First-principles data

HSE06 predicts that Br substituting for Te (site 3 of 3) in a sheet of HfZr2Se3Te3 (1 in 9) (remark: doubtful) has a density of states within about 0.4 eV of the Fermi level of 0.207 states/eV per atom.
rVV10 gives Ti_Nb (site 3 of 3) in niobium diselenide (NbSe₂) (P6̄m2) (substitution level 1/12) (remark: doubtful) a density of states within about 0.4 eV of the Fermi level of 0.668 states/eV per atom and a largest spin moment on one atom of 0.475 μB.
r2SCAN+rVV10 predicts that Cu substituting for Au in Lu2Au2In (P4/mbm) (1 in 12) has a density of states within about 0.4 eV of the Fermi level of 0.510 states/eV per atom.
PBEsol gives neutral v_Ba in Ba₂RuSnO₆ (Fm3̄m) (30-site supercell) (remark: doubtful) a density of states within about 0.4 eV of the Fermi level of 0.313 states/eV per atom, a net spin moment of the cell of 8.297 μB and a largest spin moment on one atom of 1.469 μB.
PBEsol predicts that Ga_Si (next to 5 Ir and 4 Ta) in TaIrSi (P2₁/m) (substitution level 1/12) has a density of states within about 0.4 eV of the Fermi level of 0.418 states/eV per atom.
BEEF-vdW gives Ge_Ni (site 4 of 4) in MnFe₈Co₃Ni₄ (P4mm) (12.5% Ge substitution) (remark: doubtful) a density of states within about 0.4 eV of the Fermi level of 1.067 states/eV per atom, a spin polarisation near the Fermi level of -21.88 %, a net spin moment of the cell of 45.39 μB and a largest spin moment on one atom of 2.596 μB.
SCAN gives ordered Ba₀.₅Ca₀.₅Rh₃Ge₂ (P6/mmm) (remark: doubtful) a density of states within about 0.4 eV of the Fermi level of 0.389 states/eV per atom.
TPSS predicts that Ta₄ScV₇ (C222₁) (middle dopant pair) (remark: doubtful: the average over energy may be far from the value at the Fermi level itself, and can even change the other way) has a density of states within about 0.4 eV of the Fermi level of 1.238 states/eV per atom.
HSEsol predicts that neutral v_Sc in Sc₄TiAl₃ (P4/mmm) (32-site supercell) has a density of states within about 0.4 eV of the Fermi level of 0.437 states/eV per atom, a spin polarisation near the Fermi level of -2.88 %, a net spin moment of the cell of 12.6 μB and a largest spin moment on one atom of 1.953 μB.
optB88-vdW gives tantalum nitride (TaN) (P6₃/mmc) a density of states within about 0.4 eV of the Fermi level of 0.173 states/eV per atom.
HSE12s predicts that neutral Bᵢ in Ti₅Se₈ (C2/m) (26-site supercell) has a density of states within about 0.4 eV of the Fermi level of 0.373 states/eV per atom.
HSE06 predicts that a neutral Si vacancy in Ti5GaSi2 (I4/mcm) (32-atom cell) has a density of states within about 0.4 eV of the Fermi level of 0.779 states/eV per atom.
HSEsol predicts that V₃Se (Pm3̄n) has a density of states within about 0.4 eV of the Fermi level of 0.448 states/eV per atom.
BLYP gives neutral Hᵢ in CaNi₄Sb₂ (P4₂/mnm) (28-site supercell) a density of states within about 0.4 eV of the Fermi level of 0.815 states/eV per atom.
r²SCAN gives ordered Ba₁.₅Sr₂.₅CaZn (Imm2) a density of states within about 0.4 eV of the Fermi level of 1.111 states/eV per atom, a shear modulus (Hill average) of 8.34 GPa, a Young's modulus (Hill average) of 20.93 GPa, an energy of mixing from Ba4CaZn and Sr4CaZn in the P4/mmm structure of -3.682 meV/atom, a Poisson's ratio (Hill average) of 0.254 and a longitudinal speed of sound in a polycrystal of 2.841 km/s.
OFR2 predicts that MoNiGe (Pnma) has a density of states within about 0.4 eV of the Fermi level of 0.705 states/eV per atom.
AM05 predicts that Si_C in LaRu₂Zn₂C (P4/mmm) (substitution level 1/4) has a density of states within about 0.4 eV of the Fermi level of 0.462 states/eV per atom.
PBEsol predicts that In_Ir in IrCo₃Ag₃Cu (P4̄m2) (substitution level 1/4) has a density of states within about 0.4 eV of the Fermi level of 1.017 states/eV per atom, a spin polarisation near the Fermi level of -64.98 %, a net spin moment of the cell of 22.53 μB and a largest spin moment on one atom of 1.802 μB.
r²SCAN gives Ru3PtGa4 (R-3m) a density of states within about 0.4 eV of the Fermi level of 0.328 states/eV per atom.
HSE03 predicts that a neutral Ta vacancy (site 1 of 2) in Ta2WSe2Te4 (P3m1) (36-atom cell) (remark: doubtful: the cells may differ in a second way, such as a distortion that only some of them made, so their differences needn't come from the stated change) has a density of states within about 0.4 eV of the Fermi level of 0.332 states/eV per atom.
HSE12s predicts that ordered Sn₀.₄Ge₀.₂Si₀.₄ (P1̄) has a density of states within about 0.4 eV of the Fermi level of 0.039 states/eV per atom.
r2SCAN+SOC predicts that NbMoAlC (P6₃mc) has a density of states within about 0.4 eV of the Fermi level of 0.433 states/eV per atom.
HSE06 gives neutral v_Ir in NbIrCu₄ (F4̄3m) (24-site supercell) a density of states within about 0.4 eV of the Fermi level of 0.327 states/eV per atom.
HSE06 predicts that Ru6ZnSi5 (C2/m) has a density of states within about 0.4 eV of the Fermi level of 0.177 states/eV per atom.